Calculated properties

melt-quenched amorphous Hf₁₂.₉Ti₁₂.₉Al₉.₁O₆₅.₂ by r2SCAN+rVV10 (remark: a learned potential made the glass) → density 6.139 g/cm³, Young's modulus 141 GPa, mean coordination of the cations 5.76, mean bond length 1.989 Å, formation energy -3.44 eV/atom
melt-quenched amorphous Al₃₈La₂O₆₀ by r2SCAN+rVV10 (remark: a learned potential made the glass) → density 3.397 g/cm³, Young's modulus 145 GPa, mean coordination of the cations 4.78, mean bond length 1.870 Å, formation energy -3.25 eV/atom
amorphous As48Ga17Se35 by r2SCAN with HSE06's shift (remark: a learned potential made the glass) → refractive index at 1550 nm 3.201
amorphous Al69Li24Si7 oxide by r²SCAN (remark: a learned potential made the glass) → static dielectric constant 7.70
melt-quenched amorphous La₃₄.₈Ti₄.₃O₆₀.₉ by r2SCAN with HSE06's shift (remark: a learned potential made the glass) → calculated Tauc gap 4.61 eV, refractive index at 633 nm 2.092
a-FeCoHfZr (atomic ratio Fe:Co:Hf:Zr = 46:35:10:9) by r²SCAN (remark: a learned potential made the glass) → density 8.947 g/cm³, mean coordination 12.5, mean bond length 2.671 Å, formation energy -0.0179 eV/atom
melt-quenched amorphous GeTeSe (atomic ratio Ge:Te:Se = 33:45:22) by r2SCAN+rVV10 (remark: a learned potential made the glass) → density 5.100 g/cm³, Young's modulus 21.8 GPa, mean coordination 2.69, mean bond length 2.570 Å, formation energy -0.0272 eV/atom
melt-quenched amorphous Hf₂₁.₇Y₉.₆La₄.₃O₆₄.₃ by r2SCAN with HSE06's shift (remark: a learned potential made the glass) → calculated Tauc gap 5.59 eV, refractive index at 633 nm 2.037
melt-quenched amorphous GeSbSe (atomic ratio Ge:Sb:Se = 31:12:57) by r2SCAN with HSE06's shift (remark: a learned potential made the glass) → refractive index at 1550 nm 3.107
melt-quenched amorphous Al₂₂.₉Y₁₀.₈Sr₇.₉O₅₈.₄ by r2SCAN with HSE06's shift (remark: a learned potential made the glass) → calculated Tauc gap 5.52 eV, refractive index at 633 nm 1.762
melt-quenched amorphous Zr–Hf–Sr–Al–O–N (23.9 at.% Zr, 6.5 at.% Hf, 4.9 at.% Sr, 2.7 at.% Al, 46.5 at.% O and 15.5 at.% N) by r2SCAN with HSE06's shift (remark: a learned potential made the glass) → calculated Tauc gap 3.51 eV, refractive index at 633 nm 2.282
melt-quenched amorphous Si–B–Al–O–N (26 at.% Si, 9 at.% B, 2.6 at.% Al, 48 at.% O and 14.3 at.% N) by r2SCAN+rVV10 (remark: a learned potential made the glass) → density 2.282 g/cm³, Young's modulus 76.9 GPa, mean coordination of the cations 3.72, mean bond length 1.613 Å, formation energy -2.37 eV/atom
melt-quenched amorphous SbTeSe (atomic ratio Sb:Te:Se = 21:23:56) by r2SCAN+rVV10 (remark: a learned potential made the glass) → density 5.209 g/cm³, Young's modulus 18.6 GPa, mean bond length 2.631 Å, formation energy -0.0444 eV/atom
melt-quenched amorphous In₁₅.₃Mg₁₃.₅Zn₁₁.₂Ga₄.₉O₅₅.₁ by r2SCAN with HSE06's shift (remark: a learned potential made the glass) → refractive index at 633 nm 1.971
amorphous Si56B32Zn12 oxide by r²SCAN (remark: a learned potential made the glass) → static dielectric constant 4.48
amorphous Ge30Te26S24Se20 by r2SCAN with HSE06's shift (remark: a learned potential made the glass; this method failed a lab check: Tauc gap, between like materials) → calculated Tauc gap 1.10 eV